* rhombohedral Bi2Te3 (space group R-3m), 2D sheet, 2 layers: DFT-HSE06 theoretical smallest direct gap 0.900 eV [measured: bulk Bi2Te3 (R-3m): smallest direct gap 0.18 eV]
* monoclinic WMoTe4 (space group Cm), 2D sheet, 2 layers: DFT (LDA) theoretical smallest direct gap 1.041 eV